orthorhombic ordered In0.25Al0.75Sb (Pmm2), under uniaxial strain of +0.8% in the [100] direction by vdW-DF2 => total energy per atom referenced to zero strain 0.379 meV atom⁻¹, σ_uniaxial (tensile > 0) 0.460 GPa
tetragonal ditungsten boride (I4/mcm), (110)-plane biaxial strain: +1.5%, cell clamped out of plane by PET-OMAD-S (machine-learned potential) => total energy per atom referenced to zero strain 12.31 meV atom⁻¹, mean in-plane stress (negative in compression) 10.47 GPa
monoclinic K2HOCl (P21/m), under uniaxial strain of +1% in the [001] direction by MACE-MPA-0 (machine-learned potential) => total energy per atom referenced to zero strain 0.190 meV atom⁻¹, σ_uniaxial (tensile > 0) 0.275 GPa
orthorhombic ScGaAlN3 (Imm2), (001)-plane biaxial strain: -3%, cell clamped out of plane by MACE-MPA-0 (machine-learned potential) => total energy per atom referenced to zero strain 31.62 meV atom⁻¹, mean in-plane stress (negative in compression) -18.03 GPa
rhombohedral Re4S4Te3Se (R3m), (0001)-plane biaxial strain: +1%, cell clamped out of plane by PET-OMat-S (machine-learned potential) => total energy per atom referenced to zero strain 2.609 meV atom⁻¹, mean in-plane stress (negative in compression) 1.867 GPa
M-type lutetium tantalate (C2/c), (001) biaxial strain, ε = -1.6% by DFT (PBEsol) => total energy per atom referenced to zero strain 5.172 meV atom⁻¹, mean in-plane stress (negative in compression) -4.530 GPa
hexagonal CsPbCO3F (P-6m2), (0001) biaxial strain, ε = +1% by PBEsol+SOC => total energy per atom referenced to zero strain 1.040 meV atom⁻¹, mean in-plane stress (negative in compression) 0.928 GPa
rhombohedral MgHg3ZnTe5 (R3m), under uniaxial strain of +1.2% in the [11-20] direction by r2SCAN meta-GGA => total energy per atom referenced to zero strain 0.614 meV atom⁻¹, σ_uniaxial (tensile > 0) 0.484 GPa
SnSi5 (P3m1), +3% biaxial strain in the (0001) plane, other dimensions held by MACE-MPA-0 (machine-learned potential) => total energy per atom referenced to zero strain 21.86 meV atom⁻¹, mean in-plane stress (negative in compression) 4.846 GPa
Mg2PbS3 (P-3m1), +1% biaxial strain in the (0001) plane by PBEsol+D3(BJ) => total energy per atom referenced to zero strain 1.438 meV atom⁻¹, mean in-plane stress (negative in compression) 1.244 GPa
orthorhombic tridymite (silicon dioxide) (C2221), (001) biaxial strain, ε = -1% by DFT (PBEsol) => total energy per atom referenced to zero strain 0.555 meV atom⁻¹, mean in-plane stress (negative in compression) -0.587 GPa
Mg3Cd3Se2Te4 (P3m1), +1% biaxial strain in the (0001) plane by r2SCAN meta-GGA => total energy per atom referenced to zero strain 1.437 meV atom⁻¹, mean in-plane stress (negative in compression) 0.711 GPa
monoclinic Rb2OsO2F4 (C2/m), under +0.75% shear between [010] and [100] by r2SCAN meta-GGA => total energy per atom referenced to zero strain 0.048 meV atom⁻¹, stress in shear 0.126 GPa
ferroelectric lithium tantalate (R3c), (10-10) biaxial strain, ε = +0.8% by DFT (PBEsol) => total energy per atom referenced to zero strain 1.222 meV atom⁻¹, mean in-plane stress (negative in compression) 2.295 GPa
zinc-blende Sn0.5Ge0.5, (110) biaxial strain, ε = -0.75% by PET-MAD-S 1.6 (machine-learned potential) => total energy per atom referenced to zero strain 0.917 meV atom⁻¹, mean in-plane stress (negative in compression) -0.663 GPa
tetragonal B2NP (P-4m2), (110)-plane biaxial strain: +2.4%, cell clamped out of plane by vdW-DF2 => total energy per atom referenced to zero strain 16.46 meV atom⁻¹, mean in-plane stress (negative in compression) 11.79 GPa
trigonal SrSbBiO6 (P312), uniaxial ε_[11-20] = +3%, ε⊥ = 0 by OFR2 => total energy per atom referenced to zero strain 8.310 meV atom⁻¹, σ_uniaxial (tensile > 0) 5.707 GPa
hexagonal ScAlCO (P63mc), under uniaxial strain of +1.6% in the [1-100] direction by PET-MAD-S 1.6 (machine-learned potential) => total energy per atom referenced to zero strain 2.758 meV atom⁻¹, σ_uniaxial (tensile > 0) 4.634 GPa
MgCd3S4 (P3m1), +3% uniaxial strain along [0001], other dimensions held by r2SCAN meta-GGA => total energy per atom referenced to zero strain 6.429 meV atom⁻¹, σ_uniaxial (tensile > 0) 2.752 GPa
K2Na2TiTe4 (C222), +2% biaxial strain in the (100) plane by MACE-MPA-0+D3(BJ) (machine-learned potential) => total energy per atom referenced to zero strain 1.997 meV atom⁻¹, mean in-plane stress (negative in compression) 0.406 GPa
tetragonal yttrium oxytelluride (I4/mmm), (110) biaxial strain, ε = -0.8% by DFT (PBEsol) => total energy per atom referenced to zero strain 1.461 meV atom⁻¹, mean in-plane stress (negative in compression) -1.466 GPa
rhombohedral CaMnSi2O6 (R-3), under uniaxial strain of -2% in the [11-20] direction by SevenNet-l3i5 (machine-learned potential) => total energy per atom referenced to zero strain 1.773 meV atom⁻¹, σ_uniaxial (tensile > 0) -2.120 GPa
orthorhombic ordered In0.5Al0.5N (Pmc21), (010) biaxial strain, ε = -0.8% by DFT (PBEsol) => total energy per atom referenced to zero strain 1.594 meV atom⁻¹, mean in-plane stress (negative in compression) -2.456 GPa
alpha-titanium, under +5.4% shear between [0001] and [11-20] by PET-OMAD-S (machine-learned potential) => total energy per atom referenced to zero strain 5.056 meV atom⁻¹, stress in shear 1.742 GPa
LuScIn4S8 (C2/m), -1% biaxial strain in the (010) plane by PET-OMAD-S (machine-learned potential) => total energy per atom referenced to zero strain 1.075 meV atom⁻¹, mean in-plane stress (negative in compression) -0.651 GPa
trigonal indium(I) selenide (P-3m1), (11-20) biaxial strain, ε = -1.5% by MACE-MPA-0 (machine-learned potential) => total energy per atom referenced to zero strain 2.187 meV atom⁻¹, mean in-plane stress (negative in compression) -0.836 GPa
gamma-silicon nitride (Fd-3m), uniaxial ε_[001] = +2.4%, ε⊥ = 0 by GFN1-xTB (tight binding) => total energy per atom referenced to zero strain 7.207 meV atom⁻¹, σ_uniaxial (tensile > 0) 10.45 GPa
perovskite gadolinium scandate, uniaxial ε_[100] = +3%, ε⊥ = 0 by SevenNet-l3i5 (machine-learned potential) => total energy per atom referenced to zero strain 10.22 meV atom⁻¹, σ_uniaxial (tensile > 0) 8.329 GPa
monoclinic SrCaGe2Se4 (P2/m), (001) biaxial strain, ε = -2.4% by DFT (PBEsol) => total energy per atom referenced to zero strain 7.811 meV atom⁻¹, mean in-plane stress (negative in compression) -2.156 GPa
rhombohedral Y3ScO6 (R-3), uniaxial ε_[11-20] = +2%, ε⊥ = 0 by DFT (PBEsol) => total energy per atom referenced to zero strain 4.439 meV atom⁻¹, σ_uniaxial (tensile > 0) 5.064 GPa
rhombohedral CdZn3S3Se (R3m), under +1.5% shear between [0001] and [11-20] by r2SCAN meta-GGA => total energy per atom referenced to zero strain 0.346 meV atom⁻¹, stress in shear 0.340 GPa
ZnInAsSe (R3m), -0.5% biaxial strain in the (0001) plane by MACE-MPA-0 (machine-learned potential) => total energy per atom referenced to zero strain 0.453 meV atom⁻¹, mean in-plane stress (negative in compression) -0.544 GPa